| compound | space group | case | theory | remark | result |
|---|---|---|---|---|---|
| SrFe₂HfO₆ | R3 | ε_biax = +3% in the (0001) plane, all other strains zero | optB88-vdW | - | hole mass (harmonic mean over directions) 3.155 m_e; largest spin moment on one atom 3.788 μB |
| NaNbS2 | P63/mmc | +3% biaxial strain in the (10-10) plane | r2SCAN meta-GGA | - | hole mass (harmonic mean over directions) 0.655 m_e; energy relative to the unstrained cell 15.63 meV/atom; mean in-plane stress, positive in tension 4.674 GPa |
| Sr₂ZrHfO₆ | P4/mbm | - | PW91 | doubtful | hole mass (harmonic mean over directions) 2.683 m_e |
| Na2La2Si3O10 | I4/mmm | -2.4% biaxial strain in the (001) plane | r2SCAN meta-GGA | - | hole mass (harmonic mean over directions) 1.163 m_e; energy relative to the unstrained cell 15.77 meV/atom; mean in-plane stress, positive in tension -10.29 GPa |